First-principles data

With r2SCAN+rVV10, we obtain for monoclinic (P21/c) ZrO2 with Y on 6.25% of the cation sites, Sc on 6.25% of the cation sites and compensating vacancies on 3.12% of the O sites (stress-free, one quasi-random Zr28Y2Sc2O62 cell) an effective coordination number of Y of 6.7, a mean Y bond length of 2.273 Å, an effective coordination number of Zr of 6.6, a mean Zr bond length of 2.137 Å, an effective coordination number of Sc of 5.8 and a mean Sc bond length of 2.110 Å.
With RPBE at r2SCAN's lattice, we obtain for the Si_Hf-Si_Hf complex in monoclinic HfO2 (charge -2, C1 symmetry, local vibrational mode: the highest of 2, mainly a stretch of O-Si) (remark: its lab check passed, but had no case like this) a harmonic vibrational frequency of 867 1/cm.